{"formula": "CoIr", "sg": "P4/mmm", "xc": "r²SCAN", "electric field gradient V_zz at Co [×10²¹ V/m²]": 2.43, "absolute value of the nuclear quadrupole coupling constant of cobalt [MHz]": 24.7, "highest nuclear quadrupole resonance frequency of cobalt [MHz]": 5.28, "electric field gradient V_zz at Ir [×10²¹ V/m²]": 11.6, "EFG asymmetry parameter η at the Ir site": 0.00}
{"formula": "Sc2Pd3Au2", "sg": "C2/m", "xc": "r²SCAN", "electric field gradient V_zz at Au [×10²¹ V/m²]": -9.52, "EFG asymmetry parameter η at the Au site": 0.87}
{"formula": "K2PbHgF6", "sg": "P4mm", "xc": "r²SCAN", "electric field gradient V_zz at Hg [×10²¹ V/m²]": 5.89, "EFG asymmetry parameter η at the Hg site": 0.00, "absolute value of the nuclear quadrupole coupling constant of mercury [MHz]": 55.1, "highest nuclear quadrupole resonance frequency of mercury [MHz]": 27.6}
{"formula": "NbPd2Au2", "sg": "C2/m", "xc": "r²SCAN", "electric field gradient V_zz at Au [×10²¹ V/m²]": -6.02, "EFG asymmetry parameter η at the Au site": 0.80, "absolute value of the nuclear quadrupole coupling constant of gold [MHz]": 79.6, "highest nuclear quadrupole resonance frequency of gold [MHz]": 43.8}